DFT (r2SCAN) gives a Sc2WC2N(10-14) slab (#194) a work function of 3.62 eV. r2SCAN+U gives TiV2O6 (#8) a bulk modulus of 151 GPa. hybrid DFT (HSE06) gives Al2Si7C7N2 (#36) a calculated least direct gap of 3.82 eV. r2SCAN+rVV10 predicts that CsTlIn2O4 (#82) has a density of 6.76 g/cm³, an energy above competing phases of 139 meV/atom and a cohesive energy of 3.96 eV/atom. hybrid DFT (HSE06) gives AuAlO2 (Pna21) a calculated least direct gap of 3.06 eV and a calculated band gap with spin-orbit coupling of 2.78 eV. HSEsol gives AgAu3I4 (#5) a formation energy of -0.13 eV per atom. DFT-PBEsol predicts that CaPt2AuB (#99) has a resistivity at 300 K of a square wire 8 nm wide of 27.8 μΩ cm. DFT (r2SCAN) gives Ca4LaBiTa2O12 (#4) a net magnetic moment of 0.00 μB per atom.